First-principles data

| Compound | Symmetry | System | Functional | Remark | Result |
|---|---|---|---|---|---|
| Mo2V | No. 12 | - | LDA | doubtful: it includes the strain energy of another functional's geometry | formation energy -0.11 eV per atom |
| Fe2Si | No. 164 | (11-20) face, 3.9 Å film | HSE06 | - | magnetic moment 1.89 μB per atom |
| LaLi3As2 | - | thin film exposing the (10-10) face, about 11 Å thick, with Ag for the outermost Li | PBEsol | - | ionization energy 4.87 eV |
| FeLiO3 | No. 1 | Ru incorporated on the Fe sublattice (site 2 of 2), 1 in 6 | r2SCAN+rVV10 | not the ground state; doubtful: it includes the strain energy of another functional's geometry | substitution energy 0.95 eV |
| AlCu2Co2 | No. 139 | (0 0 1) face, 14.2 Å film | SevenNet-l3i5 (machine-learned potential) | - | surface energy 1.05 J/m² |
| Li2O | P42/mnm | (001) surface, 12.2 Å film | PBEsol | - | ionization energy 4.90 eV |
| Zn3Mg2Se4Te | No. 160 | - | PBEsol | - | lowest optical phonon at the zone centre (negative if imaginary) 24.49 cm⁻¹ |
| inverse Heusler CoFe2Ge | - | Mo incorporated on the Co sublattice, 1 in 8 | r2SCAN | - | density of states within about 0.4 eV of the Fermi level 0.631 states/eV per atom; spin polarisation near the Fermi level -28.55 %; net spin moment of the cell 46.29 μB; largest spin moment on one atom 2.922 μB |
| Hf2S3 | No. 148 | - | r2SCAN | - | lattice constant a 6.193 Å; lattice constant c 18.32 Å; density 7.421 g/cm³; mean distance to the nearest neighbour 2.561 Å; shortest distance between two atoms 2.559 Å |
| V3NbSe8 | No. 44 | - | r2SCAN+D3(BJ) | - | magnetic moment 0.33 μB per atom |
| MoW4 | No. 87 | vanadium incorporated on the Mo sublattice, 1 in 5 | HSE06 | doubtful: it includes the strain energy of another functional's geometry | substitution energy -0.58 eV |
| IrMn2Hf3 | No. 123 | (1 0 1) face, 12.0 Å film | r2SCAN | - | work function 3.51 eV |
| Ag2CdGeSe3Te | Cm | (010) surface, 16.8 Å film | r2SCAN | - | electron affinity 4.80 eV |
| Zr2FeAl3 | R-3m | Ta substituting for Zr, 1 in 8 | PBEsol | - | substitution energy 0.65 eV |
| Al5Ga2InN8 | No. 21 | neutral Al on the Ga site, 32-atom cell, from the pure elements | r2SCAN | - | formation energy -1.96 eV |
| HfTlS2F | No. 11 | (1 0 0) face, 15.0 Å film | TM | - | electron affinity 4.50 eV |